Simulation summary

Task: estimate the LDA result for tetragonal MnRbSe2 (I-4m2).
Answer: net magnetic moment 1.00 μB per atom